Q: What does r²SCAN-L give for Cu2 Ga1 Rh1 in P4/mmm, tetragonal?
A: The density of states within about 0.2 eV of the Fermi level is 0.221 states/eV per atom and the mean Fermi velocity is 6.723 10⁵ m/s.

Task: estimate the PBEsol result for Cl3 F1 Nb1 Rb2 in Immm, orthorhombic.
Answer: density of states within about 0.2 eV of the Fermi level 0.614 states/eV per atom, shear modulus (Hill average) 14.20 GPa, Young's modulus (Hill average) 37.51 GPa, Poisson's ratio (Hill average) 0.321, longitudinal speed of sound in a polycrystal 3.779 km/s and transverse speed of sound in a polycrystal 1.941 km/s

Q: What does LDA give for In6 Ir1 in P4/mmm, tetragonal (+3% biaxial strain in the (110) plane, other dimensions held)?
A: The density of states within about 0.2 eV of the Fermi level is 0.505 states/eV per atom.

Task: estimate the MGGAC result for Cd1 F6 Li2 in Fm-3m, cubic (remark: doubtful: a missing or small moment may come from starting with too little spin, or none).
Answer: density of states within about 0.2 eV of the Fermi level 0.716 states/eV per atom